DFT results

## Ti (0001) grown on Nb5N6 (0001)
r²SCAN+rVV10 results
work of separation: 5.34 J/m²
shortest distance across: 2.10 Å
contact potential: 1.06 eV

## Nb2GaC (10-10) grown on YPO4 (100)
r²SCAN+rVV10 results
remark: this method failed a lab check: work of separation
work of separation: 0.655 J/m²

## MgSe (100) grown on Ca2ZnN2 (001)
r²SCAN+rVV10 results
work of separation: 0.693 J/m²
shortest distance across: 2.00 Å
interface dipole: 1.33 eV

## SrN6 (113) grown on CuGaS2 (101)
r²SCAN+rVV10 results
work of separation: 0.634 J/m²
shortest distance across: 2.08 Å
interface dipole: -1.53 eV